Compound & Case & Theory & Remark & Result \\
\hline
wurtzite Ga0.75Sc0.25N with O on 12.5% of the anion sites and compensating vacancies on 4.17% of the cation sites & stress-free, one quasi-random Ga34Sc12N42O6 cell, single domain & HSE06 & not checked against measurements & elastic stiffness C$_{11}$ 279 GPa; elastic stiffness C$_{12}$ 130 GPa; elastic stiffness C$_{13}$ 104 GPa; elastic stiffness C$_{33}$ 245 GPa; elastic stiffness C$_{44}$ 79 GPa \\
polar Pca2₁ phase of Hf$_{0.5}$Zr$_{0.5}$O$_2$ with 6.25 cat.% Sr and compensating vacancies on 3.12% of O sites & (001) film, -2% biaxial strain, Hf$_{15}$Zr$_{15}$Sr$_2$O$_{62}$ SQS cell, single domain, axis 1 = long axis, axis 3 ∥ P (fluorite reference) & PBEsol & not checked against measurements & elastic stiffness C$_{11}$ 388 GPa; elastic stiffness C$_{22}$ 331 GPa; elastic stiffness C$_{33}$ 367 GPa; elastic stiffness C$_{23}$ 129 GPa; elastic stiffness C$_{13}$ 134 GPa; elastic stiffness C$_{12}$ 173 GPa \\